N12 predicts that the calcium rhodium indium germanide CaRh3InGe [P-6m2] has an electronic density of states near the Fermi level (within about 0.2 eV) of 0.566 states/eV per atom.

SevenNet-0 (machine-learned potential) gives intermetallic MnW3V8 [P-4m2] a Hill-averaged shear modulus GH of 30.21 GPa, an E_Hill of 86.55 GPa, an ω_max(Γ) of the simulation cell of 246.1 cm-1, a mixing energy relative to WV2 and MnV2 in the Fd-3m structure of 8.447 meV atom⁻¹, a polycrystalline Poisson's ratio ν (Hill average) of 0.433 and a longitudinal wave speed cL in a polycrystal of 5.038 km s⁻¹.

rev-vdW-DF2 gives the zirconium zinc germanide ZrZn2Ge [I4/mmm] an electronic density of states near the Fermi level (within about 0.2 eV) of 0.491 states/eV per atom and a mean Fermi velocity ⟨vF⟩ of 4.844 10⁵ m/s.

PBEsol predicts that the beryllium cadmium sulfide BeCd3S4 [I-42m] has a cell volume per atom of 21 Å3/atom.